At the DD-RSH-CAM level, orthorhombic Tm2YSiO5N in Cmc21, #36 (remark: 4f levels left out) shows a computed band gap of 6.11 eV.
According to r2SCAN+rVV10, rhombohedral Rb15Ga(BF4)Br12Cl3 in R3m, #160 has a magnetic moment of 0.00 μB per atom.
At the the study of doping limits (r2SCAN, against HSE06's band edges) level, triclinic CdGe3O7 in P-1, #2 shows a p-type doping limit above the valence-band top of 1.58 eV and a n-type doping limit below the conduction-band bottom of -0.41 eV.
According to r2SCAN, the (110) surface of AgHgVO4 in Imma (remark: may be polar) has a surface energy of 0.81 J/m².